Simulation summary

BaCu2S2 [I4/mmm], (100) face, 5.8 Å thin film / PBEsol / VBM depth below vacuum 3.6 eV
CuPt-ordered In0.5Ga0.5As [R3m], (11-20) face, 10.6 Å thin film / PBE / VBM depth below vacuum 4.9 eV
SnSiO4 [P21212], (010) surface, 7.4 Å film / r2SCAN+rVV10 / VBM depth below vacuum 7.3 eV
Cd2HgSTe2 [Imm2], (010) face, 8.9 Å thin film / r2SCAN / VBM depth below vacuum 5.5 eV
cristobalite silica [P4_12_12], (001) face, 8.5 Å thin film / HSE06@PBE / VBM depth below vacuum 9.3 eV; vs experiment: SiO2 (amorphous): ionisation energy = 9.4 eV
ZrSnS4 [P2/m], nanosheet, 2L / optB86b-vdW / VBM depth below vacuum 6.7 eV
ordered In0.5Ga0.5N [P3m1], (11-20) face, 8.4 Å thin film / vdW-DF2 / VBM depth below vacuum 5.6 eV
Pt3SeS5 [R3], nanosheet, 2L / PBE+D3(BJ) (remark: doubtful) / VBM depth below vacuum 5.6 eV
bulk Janus 3R-MoSSe, nanosheet, 1L / HSE03 (remark: doubtful) / VBM depth below vacuum 5.6 eV
Pb5S3SeTe [R3m], (11-20) face, 4.3 Å thin film / HSEsol / VBM depth below vacuum 5.1 eV
In3Se2S, nanosheet / SCAN (remark: doubtful) / VBM depth below vacuum 6.2 eV
Ga2AlP2As [P3m1], (11-20) surface, 5.9 Å film / PBE+D3 / VBM depth below vacuum 5.3 eV
Ga2NAs, slab cut parallel to the (11-20) plane, slab thickness of about 7 Å, indexed in the ordered cell, As atoms nearest the surface replaced with Sb / r2SCAN+rVV10 / VBM depth below vacuum 4.9 eV
alumina (Al2O3) [R3m], (11-20) face, 9.1 Å thin film / LDA / VBM depth below vacuum 7.1 eV
yttrium orthoaluminate perovskite, (100) face, 8.0 Å thin film / PBEsol / VBM depth below vacuum 6.3 eV
ordered Ga0.5Al0.5N [P3m1], (11-20) face, 6.3 Å thin film / LDA / VBM depth below vacuum 6.1 eV
In2GaAs3 [I-4m2], (100) face, 6.2 Å thin film / LDA / VBM depth below vacuum 5.0 eV
lithium antimonide (Li3Sb) [P6_3/mmc], (11-20) face, 6.8 Å thin film / PBE+D3 / VBM depth below vacuum 4.2 eV; vs experiment: Li3Sb (α, Na3As type, P63/mmc): ionisation energy = 3.9 eV (photoemissive threshold)
Ga5AlAs6 [Cm], (010) face, 18.3 Å thin film / HSE06@PBE / VBM depth below vacuum 5.3 eV
zinc oxide (ZnO), slab cut parallel to the (10-10) plane, thickness ≈ 11 Å, Mg substituted for the outermost Zn / WC / VBM depth below vacuum 5.2 eV
BiSbSeTe2 [C2/m], nanosheet, 2L / PBE0@PBE / VBM depth below vacuum 5.3 eV
ordered PbSe0.2Te0.8 [C2/m], (100) face, 19.8 Å thin film / PBE / VBM depth below vacuum 4.8 eV
rock-salt lead selenide, (110) face, 11.0 Å thin film / HSE06 / VBM depth below vacuum 4.7 eV
potassium bismuth sulfide (KBiS2) [P4/mmm], (110) face, 11.8 Å thin film / HSE03 (remark: doubtful: the step to a band edge, which was taken from another method's bands, may not hold here) / VBM depth below vacuum 4.5 eV